DFT results

Crystal; Case; Method; Remark; Result
the reaction SiHF* → SiF* + H* on Si-terminated hexagonal MoSi2(10-11); -; r²SCAN+rVV10//rev-vdW-DF2; not checked against measurements; reaction energy (each species adsorbed separately) -0.55 eV
amorphous InGaZnO4 of low density (5.24 g/cm³); "O atom (bonded to 1 In, 1 Ga and 1 Zn; to 1 In, 1 Ga and 2 Zn without the defect; 2.75 Å from the defect) at an O vacancy holding one H (charge -1; as H on metal; the missing O was bonded to 1 In, 2 Ga and 1 Zn; nearest metals Zn at 1.6 Å, In at 2.0 Å, Ga at 2.3 Å, In at 3.2 Å and Ga at 3.4 Å)"; r²SCAN; "not checked against measurements; a learned potential made the glass; it may ionize in a larger cell; metals trap two of the electrons, and in HSE06 such forms are almost never as stable as charge +1; without the cell's charged background, about 0.2 eV higher per unit of positive charge; with the core hole its sign may differ"; "initial-state O 1s binding-energy shift (relative to its element's mean in the defect-free film) -0.22 eV; initial-state O 1s binding-energy shift (relative to the same atom without the defect) -0.53 eV"
interstitial H in amorphous Ga-Zn oxide (Ga:Zn = 5:1); 174-atom sample no. 2; HSE06 + transition-state theory with r²SCAN prefactors; "a learned potential made the glass; the activation energy is too high, to judge by measurements"; "log10 of the defect's diffusivity in cm²/s (at 100 °C, Fermi level at the conduction band minimum, with trapping at charge -1) -15.7; log10 of the defect's diffusivity in cm²/s (at 200 °C, Fermi level at the conduction band minimum, with trapping at charge -1) -12.8; log10 of the defect's diffusivity in cm²/s (at 300 °C, Fermi level at the conduction band minimum, with trapping at charge -1) -10.9; log10 of the defect's diffusivity in cm²/s (at 400 °C, Fermi level at the conduction band minimum, with trapping at charge -1) -9.6"
wurtzite ZnO doped with La (12.5% of cation sites), charge-compensated by cation vacancies (6.25% of cation sites); σ = 0, single SQS configuration, Zn39La6O48; r²SCAN; not checked against measurements; "static permittivity perpendicular to c (at fixed strain) 12.67; static permittivity along c (at fixed strain) 12.60"
clean TiN(100) with adsorbed F2; coverage 0.86 per nm², reacted: split into 2 × F (on Ti), 1 F-F bond opened; RPBE; -; shortest bond from adsorbate F to surface Ti 1.83 Å
polar orthorhombic (Pca21) ZrO2 with Ce on 6.25% of the cation sites; (111) film at +3% biaxial strain, one quasi-random Zr30Ce2O64 cell; GGA-PBEsol; not checked against measurements; computed band gap (counting any defect levels) 2.04 eV
e + TaCl5(NH3) → Cl + TaCl4(NH3)+ + 2e (dissociative ionization, gas phase); -; PBE0-D3(BJ)//ωB97X-D3(BJ); not checked against measurements; thermochemical threshold energy at 0 K 10.41 eV
Rh(C2H4)2Cp adsorbed on Rh(111) precovered with 5.7 NH per nm²; surface cell area 1.57 nm²; rev-vdW-DF2; -; "longest Rh-C bond length within the adsorbate 2.29 Å; longest C-C bond length within the adsorbate 1.44 Å"
adsorbate-free W(110) against non-crystalline Si3N4 with 4.3 NH2 and 4.3 NH per square nanometre; "initial uptake of tris(dimethylamino)silane after the inhibitor aniline (100 Pa; a full layer wherever it stays), at 10 Pa precursor"; transition-state theory on rev-vdW-DF2//r²SCAN+rVV10 (no better than guessing on published processes); "this method missed its lab check on sticking probabilities; first steps on ideal surfaces, not a film's selectivity; one patch of a glass that a learned potential made; the reference surface relaxed to a lower form; the slab has a lower form; this approach missed its lab check on selectivity; uptake on W(110) is rough"; "log10 of the uptake rate on W(110) over that on Si3N4 (150 °C) 6.6; log10 of the uptake rate on W(110) over that on Si3N4 (250 °C) 5.0; log10 of the uptake rate on W(110) over that on Si3N4 (350 °C) 4.0"
clean GaN(10-10) with adsorbed CF2; undissociated, 1.01 molecules/nm²; r²SCAN+rVV10; a bond of the surface opens; "shortest bond from adsorbate C to surface Ga 1.98 Å; shortest bond from adsorbate C to surface N 1.39 Å; largest change in C-F bond length on adsorption 0.067 Å"
t-Hf0.5Zr0.5O2 (001) slab in vacuum (P42/nmc, 6 cation layers); indexing basis (a, b, c) = (3.6, 3.6, 5.2) Å, interleaved Hf and Zr planes, 1×2 surface mesh, both faces bare; one-shot HSE06 on r²SCAN+rVV10 orbitals and geometries; "not checked against measurements; it may have no barrier to the lower form; only metastable"; "surface energy (mean of both faces) 1.30 J/m²; energy relative to the bulk monoclinic (P21/c) phase 471.5 meV per cation"
the gas-phase dissociative electron attachment e⁻ + HfF3Cl → HfF2Cl + F⁻; -; B2GP-PLYP-D3(BJ)//ωB97X-D3(BJ); not checked against measurements; thermochemical threshold energy at 0 K 3.54 eV